Q: What does r2SCAN+rVV10 give for BiCaTlI6 [P312]?
A: The average volume per atom is 44 Å³ per atom.

Task: estimate the r2SCAN result for Mg5RhPt6 [Immm].
Answer: average volume per atom 15 Å³ per atom

Task: estimate the r2SCAN result for ZrCuTlSeS2 [Cmcm].
Answer: average volume per atom 23 Å³ per atom

Q: What does r2SCAN give for Al6ScY5 [Immm]?
A: The average volume per atom is 23 Å³ per atom.

Q: What does r2SCAN give for Au2PdHf [Pmmn]?
A: The average volume per atom is 17 Å³ per atom.

Q: What does r2SCAN give for Au5Mg [C2/m]?
A: The average volume per atom is 17 Å³ per atom.

Task: estimate the r2SCAN result for Sn2AuMn [P-3m1].
Answer: average volume per atom 22 Å³ per atom

Q: What does r2SCAN+rVV10 give for GaTlOS [Pca21]?
A: The average volume per atom is 21 Å³ per atom.

Task: estimate the r2SCAN result for BiInPt5 [P4/mmm].
Answer: average volume per atom 18 Å³ per atom

Q: What does r2SCAN+rVV10 give for TiCr2O8 [C2/c]?
A: The average volume per atom is 14 Å³ per atom.

Task: estimate the r2SCAN result for Pd5Ca6 [Immm].
Answer: average volume per atom 24 Å³ per atom

Q: What does r2SCAN+rVV10 give for ZnRb2SeS [P21/m]?
A: The average volume per atom is 32 Å³ per atom.